First-principles data

PET-OMAD-S+D3(BJ) (machine-learned potential) gives Kr (R-3m) an E − E_hcp of -0.35 meV atom⁻¹. SCAN+rVV10 gives Xe (Im-3m) an E − E_hcp of 10.04 meV atom⁻¹.